First-principles data

Calculations on ordered Sr0.5Ca0.5O (I41/amd) (uniaxially strained by +1.5% along [110]) with r²SCAN+D3(BJ)-ATM yield a lowest Γ-point phonon frequency excluding acoustic modes (imaginary reported as negative) of 139.3 cm^-1, a direction-averaged optical dielectric constant of 3.527 and an orientationally averaged refractive index in the long-wavelength limit of 1.878.
With DFT-r2SCAN, we obtain for Mg3BN3 (P63/mmc) a lowest Γ-point phonon frequency excluding acoustic modes (imaginary reported as negative) of 52.60 cm^-1, a direction-averaged optical dielectric constant of 3.836 and an orientationally averaged refractive index in the long-wavelength limit of 1.958.
Calculations on Li2KPS4 (I-42m) with DFT-HSE06 yield a lowest Γ-point phonon frequency excluding acoustic modes (imaginary reported as negative) of 86.59 cm^-1.
With SevenNet-0 (machine-learned potential), we obtain for Sn2Au2CuAg3 (Amm2) a lowest Γ-point phonon frequency excluding acoustic modes (imaginary reported as negative) of 11.02 cm^-1.